DFT results

## MoGeO2 [R-3m]
rMS-RPBEl results
remark: doubtful: it includes the strain energy of another functional's geometry
formation energy: -1.0 eV/atom

## orthorhombic KCa2TaO5 [No. 71]
MACE-MPA-0 (machine-learned potential) results
formation energy: -2.9 eV/atom

## rhombohedral Mg3BeSe2Te2 [No. 160]
PET-OMat-S+D3(BJ) (machine-learned potential) results
formation energy: -0.8 eV/atom

## Zn3SeTe2 [Cc]
DFT-LDA results
remark: doubtful: it includes the strain energy of another functional's geometry
formation energy: -0.5 eV/atom

## orthorhombic Sr2CdP2 [No. 36]
HSE06 hybrid DFT results
formation energy: -1.0 eV/atom

## tetragonal SrYSi4 [No. 119]
MS-B86bl results
formation energy: -0.4 eV/atom

## tetragonal Li2ScGaSe4 [No. 82]
MACE-MPA-0 (machine-learned potential) results
formation energy: -1.2 eV/atom

## orthorhombic SrAu2PdGe [No. 44]
r2SCAN meta-GGA results
formation energy: -0.6 eV/atom

## rhombohedral CuPtF6 [No. 148]
r2SCAN meta-GGA results
formation energy: -1.6 eV/atom

## Cu2MgSiSe2Te2 [Fmm2]
PET-OMat-S+D3(BJ) (machine-learned potential) results
formation energy: -0.3 eV/atom

## V2SSe2Te [P3m1]
r2SCAN+rVV10 results
formation energy: -0.8 eV/atom

## rhombohedral Zr3Te5Se [No. 146]
r2SCAN+SOC results
remark: doubtful: it includes the strain energy of another functional's geometry
formation energy: -1.1 eV/atom